Computed values

formula	space group	system	method	result
orthorhombic Fe2BaP2I2	Immm	+1% uniaxial strain along [100], other dimensions held	DFT-PBEsol	calculated band gap 0.00 eV
ZrHfS2Se2	-	free-standing 2D crystal	DFT-r2SCAN	ionization potential 6.17 eV
cubic InHf3N4	Pm-3m	-	DFT-r2SCAN	calculated band gap 0.00 eV
MnP-type platinum silicide	-	+3% biaxial strain in the (001) plane, other dimensions held	AM05	electronic density of states near the Fermi level (within about 0.2 eV) 0.255 states/eV per atom